When diffusion of the pair of substitutional P and a vacancy on Ni sites along the Σ7 (321)[-111] symmetric tilt grain boundary in CsCl-type NiAl is calculated with DFT-PBEsol (remark: not checked against measurements), the segregation energy from the same defect in bulk NiAl (negative if bound) is -1.42 eV. We ran LAK on r2SCAN geometries on a Zn atom (neighbours O at 1.95, 1.98, 2.04 and 2.10 Å; nearest metal Zn at 2.85 Å; 3.1 Å from the defect) at an O vacancy with one H 4.7 Å away (charge 0; as H on metal; the missing O was bonded to 1 In and 2 Zn; the metals nearest to the vacant site are In at 1.6 Å, Zn at 2.2 Å, Zn at 2.4 Å, Zn at 3.1 Å and Ga at 3.4 Å) in amorphous In-Ga-Zn oxide (In:Ga:Zn = 1:1:2) (remark: not checked against measurements; a learned potential made the glass; it may ionize in a larger cell; the isotropic part lacks core polarization; this form is never the stable one in HSE06) and found that its isotropic ⁶⁷Zn hyperfine coupling is 4.1 MHz, its principal ⁶⁷Zn hyperfine value (smallest in size) is 3.9 MHz, its principal ⁶⁷Zn hyperfine value (middle in size) is 4.1 MHz and its principal ⁶⁷Zn hyperfine value (largest in size) is 4.4 MHz. When a Zn atom (bonded to 4 O; 3.90 Å from the defect) at interstitial H (charge -1; as H on metal; nearest metals Zn at 1.6 Å, Zn at 1.7 Å, Zn at 2.4 Å, Zn at 2.4 Å and Zn at 3.0 Å) in amorphous Ga-Zn oxide (Ga:Zn = 1:5) is calculated with DFT-r2SCAN (remark: not checked against measurements; a learned potential made the glass; usually not the lowest form at this charge; without the cell's charged background, about 0.2 eV higher per unit of positive charge; with the core hole its sign may differ), the initial-state Zn 1s binding-energy shift (relative to its element's mean in the defect-free film) is -0.26 eV and the initial-state Zn 1s binding-energy shift (relative to the same atom without the defect) is -0.13 eV. We ran ωB97M-V//ωB97X-D3(BJ) on oxygen atom transfer between Ir(CH₂CHCH₂)(CO)₃ and N₂O to give IrO(CH₂CHCH₂)(CO)₃ and N₂ in the gas phase (remark: this method missed its lab check on transition metals' reaction enthalpies; a species has a lower, rearranged form) and found that its reaction enthalpy at 298 K is -3.3 kJ/mol, its Gibbs energy of reaction at 100 °C and 1 bar is -10.5 kJ/mol, its Gibbs energy of reaction at 200 °C and 1 bar is -12.0 kJ/mol, its Gibbs energy of reaction at 300 °C and 1 bar is -13.6 kJ/mol and its Gibbs energy of reaction at 400 °C and 1 bar is -15.2 kJ/mol. When a silicon dangling bond back-bonded to three silicon atoms near the interface of HfO₂ with Si(001) (0.6 Å into the Si from interface 1, the upper (001) face of Si against HfO2, total charge 0, reaction: Si-F + H2O → Si-OH + HF) is calculated with r2SCAN + harmonic transition-state theory (remark: one path at one site in one model; the bonds that change differ from those named; an end point may not be fully relaxed; only H's modes are counted, with one too many at the saddle; no tunnelling; not checked against measurements), the kinetic isotope effect on the forward rate, hydrogen over deuterium (at 125 °C) is 1.0 and the kinetic isotope effect on the forward rate, hydrogen over deuterium (at 400 °C) is 1.0. We ran DFT-r2SCAN on interfacial diffusion of Pt along the Ti-terminated Cu(111)–TiN(111) coincidence boundary (periodic interface cell with 4:3 surface cells, 30° between the lattices, TiN strain -2.4% × -2.4%) (remark: this method missed its lab check; an idealized interface) and found that its migration barrier of the pair of substitutional Pt and a vacancy on Cu sites (along [-101]) is 0.85 eV and its migration barrier of the pair of substitutional Pt and a vacancy on Cu sites (along [1-21]) is 0.85 eV. When a bilayer of SnSSe (S-Sn-Se from the bottom) on SnSe2 in AbC BaC stacking (sites lettered from the bottom, anions in capitals, strained to a common lattice) is calculated with HSE06-D3(BJ) on r2SCAN+rVV10 geometries (remark: not checked against measurements), the electrostatic potential step (vacuum above minus below) is 248.9 mV. When interstitial phosphorus in TaC (space group Fm3̄m) (minimum-energy P_C kick-out configuration, P adjacent to 1 C, C host atoms displaced from lattice sites, P from P2 gas) is calculated with PBEsol on rescaled r2SCAN geometries (remark: not checked against measurements; the small cell strains the interstitial, raising its energy), the solution energy (without zero-point energy) is 5.83 eV and the solution energy (with zero-point energy from r2SCAN) is 5.89 eV. When the reaction AlH3(N(CH3)3)* → AlH3* + N(CH3)3* on Al-terminated Al3Ti(110) precovered with 15.0 F per nm² (A = 1.4 nm²) is calculated with rev-vdW-DF2 (remark: this method missed its lab check on clean surfaces' barriers; the surface itself rearranges; counts from the reactant's rearranged layer; may include a further rebuilding of the surface; it binds differently on the clean surface), the energy of the transition state less that on the clean surface, both relative to the gas is 1.48 eV. We ran DFT-r2SCAN on indium diffusion in the Rh lattice (remark: this method missed its lab check) and found that its energy of the substitutional In above the most stable state of In there is 0.00 eV and its energy of the pair of substitutional In and a vacancy on Rh sites above the most stable state of In there is 1.55 eV. We ran collision-limit rate theory on PW6B95-D3(BJ)//ωB97X-D3(BJ) on the gas-phase ligand exchange MgCp2 + AlCl3 → MgCpCl + AlCpCl2 (remark: not checked against measurements; no saddle was found, and the real rate may be far lower; the pair may be trapped as a complex) and found that its log10 of an upper bound on the rate constant in cm³ molecule⁻¹ s⁻¹ (100 °C, high-pressure limit) is -9.6, its log10 of an upper bound on the rate constant in cm³ molecule⁻¹ s⁻¹ (200 °C, high-pressure limit) is -9.6, its log10 of an upper bound on the rate constant in cm³ molecule⁻¹ s⁻¹ (300 °C, high-pressure limit) is -9.5 and its log10 of an upper bound on the rate constant in cm³ molecule⁻¹ s⁻¹ (400 °C, high-pressure limit) is -9.5. We ran r2SCAN+rVV10 on a surface O atom (bonded to Ga and In, and to Sn of the adsorbate; 0.4 Å below the adsorbate-free surface's top heavy atom) beside the adsorbed product of the step O-H* + O-Sn(NMe2)3* → (O)2Sn(NMe2)2* + HNMe2 (earlier: Sn(NMe2)4 binds at O-H and loses NMe2 as HNMe2) on amorphous InGaZnO4 with 6.9 OH per nm² (coverage 0.86 per nm²) (remark: one small patch, and a learned potential made the glass; the surface is metastable, as it has a lower form; the product may have lower forms) and found that its bond length O-Ga is 1.92 Å, its bond length O-In is 2.08 Å and its bond length O-Sn (to the adsorbate) is 2.05 Å. We ran LAK ΔSCF on r2SCAN geometries on a hydroxyl's O at interstitial H (charge -1; with two electrons trapped on metals) in amorphous indium gallium zinc oxide with an atomic ratio of In:Ga:Zn = 2:1:1 (remark: a learned potential made the glass; without the cell's charged background, about 0.2 eV higher per unit of positive charge; most sites may ionize in a larger cell; some sites aren't minima in HSE06; most sites include a lasting rearrangement of the glass; most sites are probably less stable than at charge +1) and found that its core-level O 1s binding-energy shift (relative to its element's mean in the defect-free film, mean over the 4 sites where it's bonded to 1 In, 1 Ga and 1 Zn) is 1.93 eV and its core-level O 1s binding-energy shift (relative to its element's mean in the defect-free film, mean over the 4 sites where it's bonded to 1 In and 2 Zn) is 0.79 eV. When the complex formed by a scandium dopant on a hafnium site and a lutetium dopant on a hafnium site in monoclinic HfO₂ (charge -1, spin 1/2, about C1 symmetry, nucleus: Sc with 7 O at 2.06 to 2.25 Å, part of the defect, 2.1 Å from the atom with the most spin) is calculated with PBEsol on HSE06 geometries (remark: not checked against measurements; this charge is never the stable one; the sign means little, as η is near 1), the quadrupole coupling eQVzz/h of ⁴⁵Sc is -6.82 MHz. We ran rev-vdW-DF2 on a layer of atomic O on the Si-terminated tetragonal MoSi2(112) surface (9.7 O atoms per nm²) (remark: this method missed its lab check on pure metals; the layer reconstructs the surface, and other reconstructions may be lower; metastable, as a structure with another adatom moved lies lower) and found that its mean adsorption energy per O atom (O taken from gaseous H2O minus H2, negative if exothermic) is -1.25 eV. We ran DFT-r2SCAN on the complex formed by the zinc vacancy and the zinc vacancy in ZnSe (ground-state structure at each charge state q) (remark: not checked against measurements) and found that its relaxation volume (charge -2, Fermi level at the valence band top) is -15.3 Å³, its relaxation volume (charge -2, Fermi level at the conduction band bottom) is -36.4 Å³, its slope of the formation energy with tensile biaxial strain in the (001) plane (charge -2, Fermi level at the valence band top, minimum over orientations) is 20 meV/%, its slope of the formation energy with tensile biaxial strain in the (001) plane (charge -2, Fermi level at the valence band top, maximum over orientations) is 115 meV/%, its slope of the formation energy with tensile strain under uniaxial stress along [110] (charge -2, Fermi level at the valence band top, minimum over orientations) is 5 meV/% and its slope of the formation energy with tensile strain under uniaxial stress along [110] (charge -2, Fermi level at the valence band top, maximum over orientations) is 91 meV/%.